formula; system; method; remark; E_seg relative to a substitutional site in bulk MoSi2 (negative if bound) [eV]
substitutional Al on a Mo site at the tetragonal MoSi2(110)/β-Si3N4(0001) coincidence interface; substituting on the most open Mo site, one solute atom per 0.53 nm², matched at 3:1 surface cells, rotated by 29.9°, Si3N4 strained by 3.1% and 2.8%; r2SCAN meta-GGA; "not checked against measurements; an idealized interface, with no sites tried inside the Si3N4"; -2.92